{"compound": "VWMoMn", "space_group": "F4̄3m", "system": "Sb-for-vanadium substitution (Sb_V), 1-in-8 replacement", "method": "mBEEF", "remark": "doubtful: the moment doesn't fit the electron count, so bands are partly filled on this k-mesh", "net spin magnetisation per cell [μB]": 6.864, "maximum site-projected spin moment [μB]": 2.912}